With r2SCAN, we obtain for Cd$_3$CoS$_4$ (space group Amm2) a maximum site-projected spin moment of 2.505 Bohr magnetons.
With PBEsol, we obtain for N substituting for O (site 2 of 6) in HfZr3O8 (space group Amm2) (12.5% N) (remark: doubtful) a maximum site-projected spin moment of 0.500 Bohr magnetons.
With LDA, we obtain for a nanosheet of Cr$_2$Se$_2$Te (space group R3m) (3-layer-thick film) a maximum site-projected spin moment of 3.039 Bohr magnetons.
With PBE, we obtain for the (100) surface of EuAl$_4$ (space group I4/mmm) (4.3 Å slab) a maximum site-projected spin moment of 6.633 Bohr magnetons.